First-principles data

* thermal ALD of molybdenum on Mo(110) with MoOF4 as the precursor, followed by CH3CH2I and then H2, doses: 10 Pa for 2 s then 100 Pa for 10 s then 100 Pa for 10 s, with 5 s purges: a mean-field microkinetic model on RPBE//rev-vdW-DF2 (worse than guessing on published processes) (remark: this model missed its lab check; saturation is unsure, as dense layers rebuild the surface; etching, with solid Mo2C favoured; that may be false, as this functional puts deposition too far uphill; etching may be this functional's error) net Mo growth per cycle (400 °C) -0.54 atoms/nm²